DFT results

We ran r²SCAN+rVV10 on NiBi2 (Cmcm) and found that its net magnetic moment is 0.00 μB/atom.
We ran DFT (r2SCAN) on Li$_2$Mn$_2$OTe$_2$ (Cmcm) and found that its volume is 21.8 Å³/atom.
When K$_3$LaSb$_2$ (Ibam) is calculated with r²SCAN+rVV10, the calculated band gap is 1.49 eV.
We ran DFT (PBE) on CeB$_8$ (R$\bar{3}$m) and found that its formation energy is -0.16 eV/atom.
We ran DFT (r2SCAN) on Sc2Co3Al (P63/mmc) and found that its net magnetic moment is 0.61 μB/atom.
In experiments on WO3 (P21/c), the smallest direct gap is 3.5 eV (direct optical gap, photoelectrochemical). We ran hybrid DFT (HSE06) on tungsten trioxide (Pnma) and found that its calculated least direct gap is 3.57 eV.
In experiments on Zr(SO4)2 (α, Pnma), the density is 3.71 g/cm³ (single crystal, direct density measurement). We ran r²SCAN+D4 on Zr(SO4)2 (P-3m1) and found that its density is 3.27 g/cm³ and its energy above competing phases is 16 meV/atom.
We ran DFT (PBE) on MgNiMnF$_6$ (C2/m) and found that its largest atomic moment is 4.16 μB, its magnetisation is 0.53 T and its lead of parallel spins over the best other order is -43 meV per magnetic atom.